DFT results

* Si44O66 model of amorphous SiOₓ with x = 1.5, reaction Si-Si + NH3 → Si-NH2 + H-Si of one molecule with one Si-Si bond, at one 2.34 Å bond picked as typical, with the attacked Si bonded to 2 O and 2 Si, and the leaving Si to 4 Si at angles of 96°, 97° and 104° to the bond: r2SCAN+rVV10 (remark: not checked against measurements; the glass is a bond-switching model; other bonds change too) relative energy ΔE of the reactant complex (free gas + empty glass = 0) -0.68 eV
* a-Ta2O5 with a surface OH coverage of 4.7 per nm², reaction [C2H5O]* + Ru(tmm)(CO)3 → [C2H5O]Ru(tmm)(CO)2* + CO (Ru(tmm)(CO)3 = tricarbonyl(trimethylenemethane)ruthenium) at a full inhibitor layer of ethanol (bound by EtOH + OH* → C2H5O* + H2O; 4.7 per nm²), less one molecule per cell,, lateral cell area 1.27 nm², under 10 Pa of gas: transition-state theory on r2SCAN+rVV10 (remark: not checked against measurements; an unconfirmed saddle; one patch of a glass that a learned potential made; the slab has a lower form; with estimated vibrations) log10 of the net rate per site in s⁻¹ at 150 °C, for this reaction in the absence of competing ones -16.0, log10 of the net rate per site in s⁻¹ at 250 °C, for this reaction in the absence of competing ones -13.2, log10 of the net rate per site in s⁻¹ at 350 °C, for this reaction in the absence of competing ones -11.3
* a single Cu adatom at a close-packed step, with Si in every second site of its edge, of Cu(100): r2SCAN+rVV10 (remark: the added element's arrangement is assumed) step attachment energy at the ascending step edge, relative to the terrace (negative if bound to the step) -0.373 eV
* first transition state in the aqueous cleavage of the Si-O bond of Si(CH3)2(OH)-OH (a cluster model of a low-k organosilicate) by F⁻, 3 further explicit waters, etchant at 1 mol/L, associative path; at this point: Si-F forms: B3LYP-D4/C-PCM Si(central)–O(leaving) bond length 1.697 angstrom, modulus of the imaginary frequency ω_i 147 cm-1, forming Si–F bond distance 2.254 angstrom, angle of the bond being formed to the leaving-group bond 77 °
* RhAl in Pm-3m, off-center H on Al's site: RPBE (remark: not checked against measurements) E_f − E_f,min for H sites, Rh-rich limit bounded by zero native defect formation energy 0.00 eV, E_f − E_f,min for H sites, Al-rich limit bounded by zero native defect formation energy 1.46 eV, ΔE_f relative to the most stable H site (midpoint chemical potentials) 0.02 eV
* two-atom system of uncharged Al and As in free space, pair potential normalized to the Coulomb repulsion of the bare nuclei, lowest electronic state obtained: scalar-relativistic r2SCAN (remark: not checked against measurements) Coulomb screening function at an internuclear distance of 0.2 Å 0.265, Coulomb screening function at an internuclear distance of 0.25 Å 0.208, Coulomb screening function at an internuclear distance of 0.3 Å 0.163, Coulomb screening function at an internuclear distance of 0.35 Å 0.129, Coulomb screening function at an internuclear distance of 0.4 Å 0.103, Coulomb screening function at an internuclear distance of 0.45 Å 0.0840
* a-InGaZnO_x (In:Ga:Zn = 1:1:2): HSE (remark: a learned potential made the glass) relative contribution of In orbitals to the top valence state 1 %, relative contribution of Ga orbitals to the top valence state 1 %, relative contribution of Zn orbitals to the top valence state 14 %, relative contribution of O orbitals to the top valence state 84 %
* aqueous cleavage of the Si-H bond of Si(OSiH3)(SiH3)(OH)-H (a cluster model of silicon with oxygen) by HF2⁻, 3 additional explicit water molecules, 1 M etchant, associative mechanism: PBE0-D3(BJ)/SMD//B3LYP-D4 (remark: this method missed its lab check) largest free energy barrier at 25 °C measured from the reactants or any preceding minimum 48.7 kJ mol⁻¹, log10 of the Eyring rate constant per bond (s⁻¹) at 25 °C and 1 M etchant 4.3
* hexagonal elemental silicon (Si) in #194, interstitial Cu at the I3 (T2) stacking fault on (0001), charge q = +1, vs. its ground-state bulk site: r2SCAN (VASP) (remark: not checked against measurements) segregation energy at a site with 2 silicon neighbours, 0.0 Å from the fault centre 0.009 eV, segregation energy at a site with 6 silicon neighbours, 0.0 Å from the fault centre 0.245 eV, segregation energy at a site with 6 silicon neighbours, 1.5 Å from the fault centre 0.056 eV, segregation energy at a site with 4 silicon neighbours, 2.8 Å from the fault centre -0.009 eV, segregation energy at a site with 6 silicon neighbours, 3.1 Å from the fault centre 0.080 eV, segregation energy at a site with 4 silicon neighbours, 3.5 Å from the fault centre -0.008 eV
* MoONCl3 adsorbed on the Mo/N-terminated (001) surface of β-Mo2N: optB88-vdW//rev-vdW-DF2 (remark: the same calculation in rev-vdW-DF2 missed its lab check; some starts fell apart, so it may be short-lived) reaction energy of formation from solid molybdenum and the gases HCl, NH3, H2O and H2 -5.56 eV
* surface reaction CH3CHO(ads) + O(ads) → CH2CHO(ads) + OH(ads) on Mo(110): RPBE//rev-vdW-DF2 (remark: not checked against measurements) reaction energy relative to isolated adsorbed species, without coadsorbate interactions 0.76 eV
* two-atom system of uncharged Ca and V in free space, lowest electronic state found, unrestricted calculation: scalar-relativistic Hartree-Fock (remark: unlike r2SCAN's) net number of unpaired spins at a separation of 0.9 Å 3, net number of unpaired spins at a separation of 1.1 Å 5, net number of unpaired spins at a separation of 1.2 Å 5, net number of unpaired spins at a separation of 1.3 Å 5, net number of unpaired spins at a separation of 1.4 Å 5, net number of unpaired spins at a separation of 2.4 Å 3
* OH-terminated m-HfO2(-111) (terminal OH: 2.3 nm⁻², bridging OH: 2.3 nm⁻²), C atom (bonded to 2 H, N and C; one of 4 alike) of intact adsorbed Hf(NEtMe)4, adsorbed at a surface density of 0.76 × 10¹⁴ per cm²: r2SCAN ΔSCF on r2SCAN+rVV10 geometries (remark: not checked against measurements) ΔBE(C 1s) vs. gas-phase TEMAHf (reference C bonded to 2 H, N and C) -0.60 eV, initial-state part of the C 1s shift (relative to C bonded to 2 H, N and C in gaseous Hf(NEtMe)4) 0.35 eV, final-state (screening) part of the C 1s shift (relative to C bonded to 2 H, N and C in gaseous Hf(NEtMe)4) -0.95 eV
* one Na atom on a free-standing graphene monolayer with a divacancy and 4 substitutional N at its rim: rev-vdW-DF2 on r2SCAN+rVV10 geometries (remark: not checked against measurements; leaving the opening costs more) penetration barrier through the sheet from the landing site 1.01 eV
* regular Hf–O bond near the interface between amorphous In2O3 and amorphous HfO2 on top of it, 2.0 Å into the amorphous HfO2 from interface 1, total charge 0, reaction: among the atoms of Hf-O + HF, a step that breaks In-O, In-O, In-O, In-O, In-O, Hf-O, Hf-O, Hf-F, Hf-O, Hf-O and Hf-F and forms In-O, In-O, In-O, In-O, Hf-O, Hf-O, Hf-F, Hf-F, Hf-O and Hf-O: RPBE (remark: one path at one site in one model; may include a change elsewhere in the stack; not checked against measurements) ΔE = E_final − E_initial 0.41 eV
* bare InP (110) substrate, surface P atom (bonded to 3 In, and to F of the adsorbate; 0.4 Å below the adsorbate-free surface's top heavy atom) beside reacted F2 (split into F (on P) and F (on In)), adsorbed at a surface density of 0.68 × 10¹⁴ per cm²: r2SCAN+rVV10 (remark: other products may be lower) shortest P–In bond length 2.56 angstrom, d_max(P–In) 2.65 angstrom, interatomic distance of the P-F bond (substrate to adsorbate) 1.62 angstrom
* Zr in place of one Al atom in the top plane of the Al/Sc-terminated Al3Sc(111) surface: r2SCAN+rVV10 on rescaled rev-vdW-DF2 geometries (remark: the same calculation in rev-vdW-DF2 missed its lab check on pure metals) Zr_Al defect formation energy with chemical potentials from solid Zr and solid Al 0.81 eV, segregation energy relative to the equivalent site 4.9 Å below the surface (negative if this site is favored) -0.39 eV
* cubic yttrium(III) oxide in #206, K_i center, using elemental reference phases for the atomic chemical potentials: rev-vdW-DF2 with HSE06 band edges (remark: a lower state may be missing; not checked against measurements) defect formation energy at mid-gap 2.34 eV, favoured charge state with the Fermi energy at the middle of the band gap 1 e
* an isolated pair of neutral F and Cs atoms, lowest electronic state found, relative to the separate atoms: scalar-relativistic ωB97M-V (remark: not checked against measurements) two-body interaction energy at 1.1 Å separation 45.98 eV, two-body interaction energy at 1.2 Å separation 27.10 eV, two-body interaction energy at 1.3 Å separation 15.60 eV, two-body interaction energy at 1.4 Å separation 8.422 eV, two-body interaction energy at 1.5 Å separation 3.781 eV, two-body interaction energy at 1.6 Å separation 0.662 eV
* CH3CH* → CH3* + CH* on the Si-terminated ZrSi2(021) surface (c < a < b): optB88-vdW//rev-vdW-DF2 (remark: the same calculation in rev-vdW-DF2 missed its lab check) activation energy (E_a) relative to the adsorbed reactant state 1.88 eV
* clean Ru(0001) surface, reaction EtOH → OEt* + H* (by O-H scission; EtOH = ethanol), lateral cell area 1.01 nm², under 10 Pa of gas: transition-state theory on optB88-vdW//r2SCAN+rVV10 (remark: r2SCAN+rVV10 missed its lab check on sticking probabilities; assumes that the H is carried off; with estimated vibrations) log10 of the net rate per site in s⁻¹ at 150 °C, for this reaction in the absence of competing ones 3.6, log10 of the net rate per site in s⁻¹ at 250 °C, for this reaction in the absence of competing ones 3.0, log10 of the net rate per site in s⁻¹ at 350 °C, for this reaction in the absence of competing ones 2.7, log10 of the net rate per site in s⁻¹ at 450 °C, for this reaction in the absence of competing ones 2.5
* CoH(PF3)2(a) → CoH(PF3)(a) + PF3(a), CoAl(110), Al/Co termination: rev-vdW-DF2 (remark: this method puts whole depositions too far uphill; a ligand is bound by another atom than usual; the program warned about an electronic state) reaction energy relative to isolated adsorbed species, without coadsorbate interactions -0.51 eV
* free-standing (110) slab of tetragonal (P42/nmc) Hf0.5Zr0.5O2 with 6 cation layers, hkl for a 3.6 × 3.6 × 5.2 Å cell, Hf/Zr planes alternating, 1 × (O → NH) per face per 26 Å²: r2SCAN+rVV10 (remark: not checked against measurements; it may have no barrier to the lower form; sensitive to the arrangement of H; only metastable) magnitude of the vacuum-level offset between the two faces 0.01 eV, ionization energy shift with respect to the bare film (referenced to the bulk band edge, average of both faces) -1.15 eV
* two-atom system of uncharged As and I in free space, pair potential normalized to the Coulomb repulsion of the bare nuclei, lowest electronic state obtained: scalar-relativistic r2SCAN (remark: not checked against measurements) Coulomb screening function at an internuclear distance of 0.3 Å 0.123, Coulomb screening function at an internuclear distance of 0.35 Å 0.0975, Coulomb screening function at an internuclear distance of 0.4 Å 0.0783, Coulomb screening function at an internuclear distance of 0.45 Å 0.0620, Coulomb screening function at an internuclear distance of 0.5 Å 0.0499, Coulomb screening function at an internuclear distance of 0.6 Å 0.0339
* acetone adsorbed on bare RuO2(110), associative (non-dissociative) adsorption at 0.85 nm⁻²: vdW-DF2 (remark: the same calculation in r2SCAN+rVV10 missed its lab check) binding energy to the surface (negative if bound) -1.32 eV
* gas-phase ion-pair formation e⁻ + NiH(acac) → NiH⁺ + acac⁻ + e⁻, acac: acetylacetonato: B2GP-PLYP-D3(BJ)//ωB97X-D3(BJ) (remark: not checked against measurements) thermochemical threshold at 0 K 9.36 eV
* atomic O adsorbed on Ge(111), with one H on each top Ge atom, coverage 0.80 per nm²: HSE06-D3//r2SCAN+rVV10 (remark: not checked against measurements; at best metastable, as a reacted form is lower in r2SCAN+rVV10; a bond of the surface opens) binding energy to the surface (negative if bound) -4.33 eV, adsorption energy relative to ½ O2 -1.62 eV
* GaMe3 adsorbed on dried amorphous SiO2, with strained, exposed Si and 1.4 free OH per nm², associative (non-dissociative) adsorption at 0.69 nm⁻²: HSE06-D3//r2SCAN+rVV10 (remark: the same calculation in r2SCAN+rVV10 missed its lab check; one small patch, and a learned potential made the glass; the surface is metastable, as it has a lower form; at best metastable, as a reacted form is lower in r2SCAN+rVV10) binding energy to the surface (negative if bound) -0.78 eV
* bare W(110) vs. a-SiO2 (4.1 OH/nm²), initial uptake of tricarbonyl(trimethylenemethane)ruthenium after the inhibitor 3-hexyne (100 Pa; a full layer wherever it stays), partial pressure of the precursor: 10 Pa: transition-state theory on r2SCAN+rVV10 (no better than guessing on published processes) (remark: this method missed its lab check on sticking probabilities; first steps on ideal surfaces, not a film's selectivity; one patch of a glass that a learned potential made; the limits are for a further step that takes 1 s or no time; the reference surface relaxed to a lower form; the slab has a lower form; this approach missed its lab check on selectivity; uptake on W(110) is rough) lower bound on log10 of the ratio of uptake rates, W(110) to SiO2, at 250 °C -21.2, lower bound on log10 of the ratio of uptake rates, W(110) to SiO2, at 350 °C -18.0, maximum log10 ratio of uptake rates, W(110) over SiO2, at 250 °C (upper bound) -19.7, maximum log10 ratio of uptake rates, W(110) over SiO2, at 350 °C (upper bound) -14.7
* a-InGaZnO4 (low density, 5.24 g/cc), O atom (neighbours Zn at 1.89 Å (which has 4 O), Zn at 2.02 Å (4 O), In at 2.15 Å (5 O), In at 2.17 Å (6 O); 2.45 Å from the defect) at interstitial H (charge 0; as H on metal; nearest metals Zn at 1.7 Å, Zn at 2.3 Å, Zn at 2.9 Å, Ga at 3.1 Å and In at 3.4 Å): LAK on r2SCAN geometries (remark: a learned potential made the glass; this form is never the stable one in HSE06) one-third of the trace of the ¹⁷O hyperfine tensor -53.4 MHz, ¹⁷O hyperfine principal value (smallest in magnitude) -40.5 MHz, ¹⁷O hyperfine principal value (intermediate in magnitude) -40.9 MHz, principal ¹⁷O hyperfine coupling constant of largest magnitude -78.9 MHz
* AlN in P63mc, ordered alloy with C on 1 of 8 Al sites, wurtzite structure, neutral Al7CN8 cell of symmetry P3m1, in tension along [0001], other stresses relaxed: r²SCAN (remark: not checked against measurements; run without spin, though a magnetic state lies lower at the highest stress; earlier instabilities weren't tested; the crystal gives way abruptly) tensile σ_ideal (first true-stress peak) 25.0 GPa, engineering tensile strain at peak stress 8.4 %
* a-In–Ga–Zn–O with cation ratio In:Ga:Zn = 4:1:1, Ga atom (bonded to 5 O at 1.85 to 2.13 Å), sample 4, generated by quenching, no defect introduced: LAK on r2SCAN geometries (remark: such values missed their lab check; a learned potential made the glass; the sign means little, as η is near 1) NQCC C_Q for Ga-71 13.6 MHz